Calculations on the (021) AgAsMoS surface (Pmn21) with r2SCAN+rVV10 yield a surface energy of 1.21 J/m2.
With r2SCAN, we obtain for the (0001) surface of Zr2AgB3 (R3m) a surface energy of 0.83 J/m2.
With PBEsol, we obtain for the (021) H3Mo2Re2 surface (Pbam) a surface energy of 2.81 J/m2.
Calculations on the (331) L21 MnRh2Si surface with r2SCAN+rVV10 yield a surface energy of 2.19 J/m2.
Calculations on the (010) Cd2HgTe3 surface (Imm2) with r2SCAN yield a surface energy of 0.21 J/m2.
With r2SCAN, we obtain for the (001) CoHf4Pd11 surface (C2/m) a surface energy of 1.76 J/m2.
With r2SCAN, we obtain for the (010) Nb2O9V4 surface (Cc) a surface energy of 1.63 J/m2.
Calculations on the (11-20) surface of NiAs-type MnSb (P63/mmc) with r2SCAN yield a surface energy of 0.92 J/m2.
Calculations on the (111) Sb2SnZn surface (I-42d) with r2SCAN+rVV10 (remark: may be polar) yield a surface energy of 0.70 J/m2.
With r2SCAN, we obtain for the (001) surface of Sr2Fe3RuSi4 (P4/nmm) a surface energy of 0.98 J/m2.
Calculations on the (11-20) beta-O3Te surface with r2SCAN+rVV10 yield a surface energy of 1.63 J/m2.
With r2SCAN, we obtain for the (11-22) surface of ZrNb3Fe8 (P3m1) a surface energy of 2.58 J/m2.
Calculations on the (001) BiCoPb9Pd10Zr10 surface (Pmm2) with r2SCAN yield a surface energy of 1.46 J/m2.
With r2SCAN, we obtain for the (102) Al3Rh4Ti surface (P4/mmm) a surface energy of 2.18 J/m2.
Calculations on the (100) B2 MnZn surface with r2SCAN yield a surface energy of 1.66 J/m2.
Calculations on the (001) CuPtTa surface (Pnma) with r2SCAN yield a surface energy of 2.35 J/m2.